Calculated properties

| Formula | Symmetry | Theory | Energy of formation [eV per atom] |
|---|---|---|---|
| orthorhombic PtPdCu3 | Imm2, #44 | PBEsol | -0.07 |